{"formula": "ordered CdSnSb0.5As1.5 (111) surface", "sg": "C2, monoclinic", "xc": "r2SCAN+rVV10", "surface energy [J/m2]": 0.6}
{"formula": "ordered Ge0.125Si0.875C (11-20) surface", "sg": "P3m1, trigonal", "xc": "r2SCAN meta-GGA", "surface energy [J/m2]": 2.8}
{"formula": "ZrTe2", "sg": "P63mc", "case": "(0001) surface", "xc": "r2SCAN+rVV10", "surface energy [J/m2]": 0.2}
{"formula": "TaCoB3 (111) surface", "sg": "Cmcm, orthorhombic", "case": "spin-restricted", "xc": "r2SCAN meta-GGA", "surface energy [J/m2]": 2.3}
{"formula": "Cu4AgAu3", "sg": "I4/mmm", "case": "(100) surface", "xc": "r2SCAN meta-GGA", "surface energy [J/m2]": 1.3}
{"formula": "Zn3In6P8 (100) surface", "sg": "I-4m2, tetragonal", "xc": "r2SCAN+rVV10", "surface energy [J/m2]": 0.8}
{"formula": "NiIrGe2 (201) surface", "sg": "P21, monoclinic", "case": "spin-restricted", "xc": "r2SCAN+rVV10", "remark": "perhaps lowered by a distortion", "surface energy [J/m2]": 0.9}
{"formula": "K15Ga7Al8O28(NH2)F3", "sg": "P1", "case": "(01-1) surface", "xc": "r2SCAN meta-GGA", "surface energy [J/m2]": 0.9}
{"formula": "CaMgPCl (0001) surface", "sg": "P63mc, hexagonal", "xc": "r2SCAN meta-GGA", "remark": "may be polar", "surface energy [J/m2]": 0.6}
{"formula": "AgF (11-22) surface", "sg": "P63/mmc, hexagonal", "xc": "r2SCAN meta-GGA", "surface energy [J/m2]": 0.5}
{"formula": "Sr3Zr2O6", "sg": "Cmc21", "case": "(100) surface", "xc": "r2SCAN meta-GGA", "remark": "may be polar", "surface energy [J/m2]": 0.8}
{"formula": "Ba3B2N4 (100) surface", "sg": "Pm-3m, cubic", "xc": "r2SCAN meta-GGA", "remark": "may be polar", "surface energy [J/m2]": 0.8}
{"formula": "TiFe3Co8Ge4 (110) surface", "sg": "Pm-3m, cubic", "xc": "r2SCAN meta-GGA", "surface energy [J/m2]": 2.0}
{"formula": "LuTa3Re3Os", "sg": "R-3m", "case": "(01-12) surface", "xc": "r2SCAN meta-GGA", "surface energy [J/m2]": 3.0}
{"formula": "LiSrLa3ZnSb2O12 (01-18) surface", "sg": "R3, rhombohedral", "xc": "r2SCAN meta-GGA", "surface energy [J/m2]": 1.2}
{"formula": "LaMgCo4 (110) surface", "sg": "F-43m, cubic", "xc": "r2SCAN meta-GGA", "surface energy [J/m2]": 1.1}
{"formula": "cubic SrNbO3 (210) surface", "xc": "r2SCAN meta-GGA", "surface energy [J/m2]": 1.4}
{"formula": "LiCaCuAl (110) surface", "sg": "F-43m, cubic", "xc": "GGA-PBEsol", "surface energy [J/m2]": 0.6}
{"formula": "Ge2TeO6", "sg": "P31m", "case": "(11-20) surface", "xc": "r2SCAN+D4", "surface energy [J/m2]": 0.9}
{"formula": "Mn3NiGe3 (001) surface", "sg": "Pnma, orthorhombic", "xc": "r2SCAN meta-GGA", "surface energy [J/m2]": 1.3}
{"formula": "AlNb4N5 (10-12) surface", "sg": "P63/mmc, hexagonal", "xc": "r2SCAN meta-GGA", "surface energy [J/m2]": 3.0}
{"formula": "BaBiO2(NO3)", "sg": "Cm, monoclinic", "case": "(041) facet", "xc": "r2SCAN meta-GGA", "surface energy [J/m2]": 0.4}
{"formula": "Co7Ge2", "sg": "P-3m1", "case": "(11-20) surface", "xc": "r2SCAN meta-GGA", "surface energy [J/m2]": 1.8}
{"formula": "ThHfO4 (12-1) surface", "sg": "C2/c, monoclinic", "xc": "r2SCAN meta-GGA", "surface energy [J/m2]": 1.1}
{"formula": "B-Ta2O5 (100) surface", "xc": "r2SCAN meta-GGA", "surface energy [J/m2]": 1.0}
{"formula": "ThB4O8 (010) surface", "sg": "Pnma, orthorhombic", "xc": "r2SCAN meta-GGA", "surface energy [J/m2]": 0.9}
{"formula": "ordered In0.5Al0.5F3 (100) surface", "sg": "Fm-3m, cubic", "xc": "r2SCAN meta-GGA", "surface energy [J/m2]": 0.9}
{"formula": "Pt11Ge6 (211) surface", "sg": "Imm2, orthorhombic", "xc": "r2SCAN meta-GGA", "surface energy [J/m2]": 1.2}
{"formula": "Cu3AuI4 (310) surface", "sg": "P-43m, cubic", "xc": "r2SCAN+rVV10", "remark": "perhaps lowered by a distortion", "surface energy [J/m2]": 0.2}
{"formula": "Tl3PO4", "sg": "P63", "case": "(10-10) surface", "xc": "r2SCAN+rVV10", "surface energy [J/m2]": 0.3}
{"formula": "Ni2Pd4Cu3In3", "sg": "I4/mmm", "case": "(114) surface, no spin", "xc": "r2SCAN meta-GGA", "surface energy [J/m2]": 1.4}
{"formula": "K5Bi6Te12", "sg": "R-3m", "case": "(01-15) surface", "xc": "r2SCAN+rVV10", "surface energy [J/m2]": 0.4}